When Cd2Tl3AsI4 [No. 115] is calculated with r²SCAN+rVV10, the density is 6.61 g/cm³, the energy above competing phases is 39 meV/atom and the cohesive energy is 2.41 eV/atom.

When pyrite-type CdS2 is calculated with PBE, the energy of formation is -0.34 eV/atom.